First-principles data

ordered FeS₀.₅Te₀.₅, two-dimensional structure, +2.4% in-plane uniaxial strain perpendicular to the shortest lattice vector by BLYP (remark: doubtful) -> work function Φ 4.12 eV